Q: What does DFT-r2SCAN give for Ca5Cu2N4 in P4/ncc?
A: The mass per unit volume is 3.26 g/cc, the energy above the convex hull of competing phases is -6 meV atom⁻¹ and the atomisation energy per atom is 4.19 eV atom⁻¹.

Task: estimate the DFT-r2SCAN result for Sc2Mg2Hf in P63/mmc.
Answer: ΔE_f 0.01 eV atom⁻¹

Task: estimate the DFT-r2SCAN result for SbTaZr in I4/mmm, No. 139.
Answer: V/N 21.1 Å³ per atom

As measured, Cl3Tl (C2/m) has a cohesive energy of 2.23 eV per atom (heats of formation). As measured, Cl3Tl (monoclinic, C2/m) has a density of 4.7 g/cm³.
Task: estimate the r2SCAN+rVV10 result for Cl3Tl in C2/m, No. 12 (non-spin-polarized).
Answer: mass per unit volume 4.66 g/cc and atomisation energy per atom 2.48 eV atom⁻¹

Q: What does band alignment (HSE06, as a correction to r2SCAN+U) give for the (0001) surface of SrNi4O8 in R-3m (remark: about 3.3 eV less on a face of like energy)?
A: The ΔE_c relative to GaAs (HSE06) is 2.37 eV.

Task: estimate the DFT-r2SCAN result for As8In9N in P1, No. 1.
Answer: modulus of elasticity in shear 30 GPa and Young's modulus 77 GPa

Q: What does DFT-r2SCAN give for a neutral O vacancy in Ni2GeO4 in Fd-3m?
A: The change in net magnetic moment per vacancy is 0.00 Bohr magnetons.

Task: estimate the r2SCAN+rVV10 result for Nb5S8 in P312 (remark: the magnetic order is undecided).
Answer: net spin moment 0.03 Bohr magnetons per atom

Task: estimate the r2SCANh result for Ba16Mn7VO32 in Cm.
Answer: calculated energy band gap 1.66 eV

Task: estimate the DFT-r2SCAN result for Si6V5W5 in Cm, No. 8.
Answer: V/N 13.7 Å³ per atom

Task: estimate the DFT-r2SCAN result for TlBO3 in R-3c.
Answer: ΔE_f -1.70 eV atom⁻¹

Task: estimate the DFT-HSE06 result for Cu4Li2S3 in C2/m, No. 12.
Answer: calculated energy band gap 0.96 eV

Task: estimate the DFT-r2SCAN result for Ga6MgRu5 in Immm, No. 71.
Answer: K_0 189 GPa

Q: What does DFT-r2SCAN give for O16Sn12Sr3Zr in P1, No. 1?
A: The mass per unit volume is 5.60 g/cc, the energy above the convex hull of competing phases is 200 meV atom⁻¹ and the atomisation energy per atom is 4.74 eV atom⁻¹.

Q: What does DFT-r2SCAN give for perovskite DyGaO3 (remark: 4f moments left out)?
A: The net spin moment is 0.00 Bohr magnetons per atom.

Task: estimate the DFT-r2SCAN result for Li12Na3O16RbSi4(001) in I4/m, No. 87.
Answer: IP 4.88 eV

Q: What does the study of doping limits (r2SCAN+rVV10, against HSE06's band edges) give for CuC4NH3I in P-1, No. 2?
A: The depth of the n-type pinning level below the bottom of the conduction band is 0.336 eV and the lowest Fermi level attainable by p-type doping, referenced to the VBM is -0.31 eV.

Q: What does DFT-HSE06 give for AlSe6Y3 in Cmc2_1, No. 36?
A: The calculated energy band gap is 2.66 eV.

Task: estimate the DFT-r2SCAN result for Hf2NTl(10-10) in P6_3/mmc, No. 194.
Answer: electron work function 3.64 eV

Q: What does r2SCAN+rVV10 give for F2OSe in Pca2_1, No. 29?
A: The net spin moment is 0.00 Bohr magnetons per atom.

Task: estimate the DFT-r2SCAN result for Al2HgSe2 in R-3m, No. 166.
Answer: energy separation between the CBM and the opposite-spin conduction band edge 0.00 eV, splitting between the lowest and next conduction bands at the conduction band minimum 1.27 eV, minimum splitting between the top two valence bands near the VBM 1.18 eV, hole effective mass in the lightest direction 0.21 m_0, highest hole effective mass in any crystal direction 4.68 m_0 and depth of the highest opposite-spin valence state below the valence band maximum 0.00 eV

Task: estimate the r2SCAN+rVV10 result for Mg2Ag5Sn in Pbam.
Answer: ΔE_f -0.10 eV atom⁻¹

Task: estimate the the study of a defect (r2SCAN+rVV10, against HSE06's band edges) result for iodine-site tellurium in AcH2I in P-3m1, No. 164.
Answer: defect formation energy at mid-gap under the most favorable growth conditions 2.52 eV

Q: What does BEEF-vdW give for GdYO2 in P63/mmc?
A: The largest atomic magnetic moment is 6.80 Bohr magnetons, the J_s is 0.00 T, the absolute spin polarisation at the Fermi level is 0.00 % and the E(lowest non-FM order) − E(FM) is -32 meV per magnetic atom.